{"compound": "Al₅Mn", "space_group": "Amm2, orthorhombic", "method": "r2SCAN+rVV10", "calculated electronic band gap [eV]": 0.00}
{"compound": "β-ErH2", "space_group": "Fm-3m", "system": "+1% biaxial strain in the (110) plane", "method": "DFT (PBEsol)", "calculated electronic band gap [eV]": 0.00}